Within r2SCAN+rVV10//rev-vdW-DF2, Ru(C2H4)* → Ru* + C2H4* on the Ru(10-11) surface (remark: this method puts whole depositions too far uphill) is found to have a reaction energy relative to isolated adsorbed species, without coadsorbate interactions of -0.11 eV.

the reaction MoCl4* → MoCl3* + Cl* on Mo/N-terminated β-Mo2N(001) was studied in r2SCAN+rVV10//rev-vdW-DF2 (remark: this method puts whole depositions too far uphill; may include the slab's own magnetism), where its reaction energy relative to isolated adsorbed species, without coadsorbate interactions equals 0.51 eV.

Within RPBE//rev-vdW-DF2, the reaction MoCl4* + BH2* → MoCl3* + BH2Cl* on Mo(110) (remark: this method puts whole depositions too far uphill) is found to have a reaction energy relative to isolated adsorbed species, without coadsorbate interactions of 0.85 eV.

Al(CH3)3I* dissociation to Al(CH3)3* + I* on the (110) face of the γ phase of TiAl, Al-terminated was studied in optB88-vdW//rev-vdW-DF2 (remark: this method puts whole depositions too far uphill), where its reaction energy relative to isolated adsorbed species, without coadsorbate interactions equals -0.21 eV.

Within optB88-vdW//r2SCAN+rVV10, the reaction N-H* + MoCl5 → N-MoCl4* + HCl at a full inhibitor layer of dichlorodimethylsilane (bound by SiMe2Cl2 + H* → SiC2H6Cl* + HCl; 2.6 per nm²) on amorphous Si3N4 with 4.3 NH2 and 4.3 NH per nm² (1.16 nm² cell) (remark: not checked against measurements; its edge-sharing tetrahedra may be unusually reactive; one patch of a glass that a learned potential made; the slab has a lower form) is found to have a reaction energy from the separated reactants to the separated products of -0.15 eV.

dissociation of adsorbed C2H2 into 2 adsorbed CH on the Si-terminated CoSi2(111) surface was studied in rev-vdW-DF2 (remark: not checked against measurements), where its reaction energy relative to isolated adsorbed species, without coadsorbate interactions equals 1.77 eV.

The reaction OH* + EtOH → OEt* + H2O (EtOH = ethanol) on OH-terminated amorphous HfO2 (6.7 OH nm⁻²) (1.19 nm² cell) was studied in ωB97M-V//r2SCAN+rVV10 (remark: not checked against measurements; one patch of a glass that a learned potential made), where its reaction energy from the separated reactants to the adsorbed products equals -1.03 eV, its reaction energy from the separated reactants to the separated products equals -0.05 eV and its desorption energy of the gaseous by-product equals 0.98 eV.

The reaction Si-N + HF → Si-F + H-N of one molecule with one Si-N bond in hydrogenated amorphous SiCN with 39 atomic percent hydrogen (simulated as Si36N22C28H54) (mean over 3 typical bonds) was studied in rev-vdW-DF2 on r2SCAN+rVV10 geometries (remark: the same calculation in r2SCAN+rVV10 missed its lab check on reaction energies; the glass is a bond-switching model; at some sites the attacked bond doesn't fully break), where its ΔE_r with respect to the isolated gas molecule and the empty glass host (exothermic if < 0) equals -0.13 eV.

Within RPBE//rev-vdW-DF2, the reaction Al(C2H5)3F* → Al(C2H5)3* + F* on Al-terminated Al3Ta(110) (remark: this method puts whole depositions too far uphill) is found to have a reaction energy relative to isolated adsorbed species, without coadsorbate interactions of 0.45 eV.

SiF2* dissociation to SiF* + F* at the (110) surface of tungsten was studied in optB88-vdW//rev-vdW-DF2 (remark: not checked against measurements), where its reaction energy relative to isolated adsorbed species, without coadsorbate interactions equals -0.38 eV.

the reaction SiCl3I* → SiCl3* + I* on Si-terminated TaSi2(10-12) was studied in RPBE//rev-vdW-DF2 (remark: not checked against measurements; the surface itself rearranges), where its reaction energy relative to isolated adsorbed species, without coadsorbate interactions equals -0.82 eV.

AlCl2* dissociation to AlCl* + Cl* at the (111) surface of copper was studied in rev-vdW-DF2 (remark: this method puts whole depositions too far uphill), where its reaction energy relative to isolated adsorbed species, without coadsorbate interactions equals 0.19 eV.

Within rev-vdW-DF2//r2SCAN+rVV10, the reaction Et2S → C4H9S* + H* (by C-H scission, on the surface's metal atoms; Et2S = diethyl sulfide) on pristine (100) surface of TiN (1.16 nm² cell) (remark: not checked against measurements) is found to have a reaction energy from the separated reactants to the adsorbed products of -0.26 eV.

Within rev-vdW-DF2//r2SCAN+rVV10, the reaction H* + H* → H2(g) (recombinative desorption) at facing atoms of two dimer rows (Si-H and Si-H) on clean Si(001)-(2×1) apart from the reaction site (2.36 nm² cell) (remark: not checked against measurements; a bare dimer is flat rather than buckled in some state; a state with two lone dangling bonds may have a lower, spin-polarized form; its electronic state is in doubt) is found to have a reaction energy to the adsorbed products, before desorption of 1.90 eV.

cyclo[CCCH2CH2CCHCH2CH]* → cyclo[CCCH2CH2CCCH2CH]* + H* on Ir(111) was studied in rev-vdW-DF2 (remark: not checked against measurements), where its reaction energy relative to isolated adsorbed species, without coadsorbate interactions equals -0.07 eV.

the reaction CH2NH* → CHNH* + H* on Co(0001) was studied in r2SCAN+rVV10//rev-vdW-DF2 (remark: not checked against measurements), where its reaction energy relative to isolated adsorbed species, without coadsorbate interactions equals -0.37 eV.

Within RPBE//rev-vdW-DF2, *Al(CH3)2ClI → *Al(CH3)2I + *Cl on the Al/Sc-terminated Al3Sc(111) facet (remark: this method puts whole depositions too far uphill) is found to have a reaction energy relative to isolated adsorbed species, without coadsorbate interactions of -0.09 eV.

*CHCHN → *CCHN + *H on the Al/Ni-terminated NiAl(110) facet was studied in optB88-vdW//rev-vdW-DF2 (remark: not checked against measurements), where its reaction energy relative to isolated adsorbed species, without coadsorbate interactions equals 0.54 eV.

the reaction CH3CH2CH3* → CH3CH2CH2* + H* on Hf/N-terminated HfN(100) was studied in rev-vdW-DF2 (remark: not checked against measurements; the program warned about an electronic state), where its reaction energy relative to isolated adsorbed species, without coadsorbate interactions equals -0.11 eV.

Within r2SCAN+rVV10//rev-vdW-DF2, CH2CO* dissociation to CH2C* + O* at the (111) surface of rhodium (remark: not checked against measurements; the slab's lower magnetic state isn't used) is found to have a reaction energy relative to isolated adsorbed species, without coadsorbate interactions of -0.36 eV.

The reaction GeH3* → GeH2* + H* (decomposition of an adsorbed fragment; the group's H moves to a surface Si atom that is three or more bonds from its site, and its Ge atom bonds to a surface Ge atom that is two bonds from its site) at the two atoms of one dimer (Si-GeH3 and Si-H) on otherwise clean Si(001)-2×1 with one Ge atom in the nearest like top site not bonded to the site (2.36 nm² cell) was studied in RPBE//r2SCAN+rVV10 (remark: not checked against measurements; a bare dimer is flat rather than buckled in some state), where its reaction energy ΔE equals -0.14 eV and its ΔE_r to the product at the lowest-energy site found equals -0.87 eV.

The reaction Ru(tmm)(CO)3 → Ru(tmm)(CO)2* + CO (Ru(tmm)(CO)3 = tricarbonyl(trimethylenemethane)ruthenium) at a full inhibitor layer of butanoic acid (bound by nPrCOOH + OH* → C4H7O2* + H2O; 3.4 per nm²), less one molecule per cell, on amorphous SiO2 with 4.1 OH per nm² (1.45 nm² cell) was studied in optB88-vdW//r2SCAN+rVV10 (remark: not checked against measurements; one patch of a glass that a learned potential made; the slab has a lower form), where its reaction energy from the separated reactants to the adsorbed products equals 0.56 eV and its reaction energy from the separated reactants to the separated products equals 0.75 eV.

The reaction B-O + HF → B-F + H-O of one molecule with one B-O bond in Si28B6P4O75 model of BPSG with three B and two P for every 14 Si (at one 1.35 Å bond picked for a low transition state, with the attacked B bonded to 3 O, and the leaving O to 1 B and 1 Si at an angle of 155° to the bond) was studied in r2SCAN on r2SCAN+rVV10 geometries (remark: the same calculation in r2SCAN+rVV10 missed its lab check on reaction energies; the glass is a bond-switching model; other bonds change too; the molecule splits at another bond first), where its ΔE_r with respect to the isolated gas molecule and the empty glass host (exothermic if < 0) equals -0.71 eV.

Within RPBE//r2SCAN+rVV10, the ligand transfer O* + SOCl2 → O-SOCl* + Cl*, which hands Cl to a top Mo atom (originally bonded to 6 O) on bare (010) surface of α-MoO3 (1.29 nm² cell) (remark: not checked against measurements; the ligand ends on another atom; the slab may be too thin) is found to have a reaction energy from the separated reactants to the product, at the best site found of 1.73 eV.

Within r2SCAN on r2SCAN+rVV10 geometries, the reaction Si-O + H2S → Si-SH + H-O of one molecule with one Si-O bond in organosilicate glass (SiCOH) with two methyl groups to three Si (modelled as Si27C18O45H54) (mean over 3 typical bonds) (remark: the same calculation in r2SCAN+rVV10 missed its lab check on reaction energies; the glass is a bond-switching model) is found to have a ΔE_r with respect to the isolated gas molecule and the empty glass host (exothermic if < 0) of 1.08 eV.

Within RPBE//rev-vdW-DF2, the reaction cyclo[CH2CH2CH2CH2CH2CH2]* → cyclo[CH2CH2CH2CH2CH2CH]* + H* on Ru/Si-terminated CsCl-type RuSi(110) (remark: not checked against measurements) is found to have a reaction energy relative to isolated adsorbed species, without coadsorbate interactions of 0.91 eV.

the reaction Al(EtCp)(CH3)2* → Al(CH3)2* + (EtCp)* on Al/Co-terminated CoAl(110) was studied in rev-vdW-DF2 (remark: this method puts whole depositions too far uphill), where its reaction energy relative to isolated adsorbed species, without coadsorbate interactions equals 0.01 eV.

Within rev-vdW-DF2, the reaction SiH2N(CH3)2* → N(CH3)2* + SiH2* on Si-terminated PtSi(011) (axes b < a < c) (remark: not checked against measurements) is found to have a reaction energy relative to isolated adsorbed species, without coadsorbate interactions of 0.15 eV.

Within r2SCAN+rVV10//rev-vdW-DF2, the surface reaction SiClCH2CHCH2_ads → CH2CHCH2_ads + SiCl_ads at the Ni/Si-terminated (111) surface of NiSi (remark: not checked against measurements; the surface itself rearranges) is found to have a reaction energy relative to isolated adsorbed species, without coadsorbate interactions of -0.89 eV.

Within rev-vdW-DF2//r2SCAN+rVV10, the reaction [C6H5N]H* + Mo(NMe2)4 → [C6H5N]Mo(NMe2)3* + HNMe2 (Mo(NMe2)4 = tetrakis(dimethylamido)molybdenum) at a full inhibitor layer of aniline (bound by aniline + OH* → C6H6N* + H2O; 4.5 per nm²), less one molecule per cell, on OH-terminated amorphous Al2O3 (7.2 OH nm⁻²) (1.11 nm² cell) (remark: not checked against measurements; one patch of a glass that a learned potential made; the slab has a lower form) is found to have a reaction energy from the separated reactants to the adsorbed products of 1.56 eV.

The etch step *NbF3 + *F → NbF4(g) (the Nb is an adatom, and takes F from the terrace) on Nb(110) + 3.3 F nm⁻² (terrace) (1.23 nm² cell) was studied in rev-vdW-DF2//r2SCAN+rVV10 (remark: not checked against measurements; the initial surface has a lower form; the open-shell product is less sure), where its ΔE to the separated products equals 3.20 eV.

SiBr2N(CH3)2* dissociation to N(CH3)2* and SiBr2* on the Si termination of ZrSi2(021) (c < a < b setting) was studied in r2SCAN+rVV10//rev-vdW-DF2 (remark: not checked against measurements), where its reaction energy relative to isolated adsorbed species, without coadsorbate interactions equals -0.64 eV.